DFT results

Compound, Theory, Equivalent SiO₂ thickness [nm]
isolated zirconium in 3.2-nm-thick HfO2 atop 1-nm-thick SiO2, PBEsol, 1.72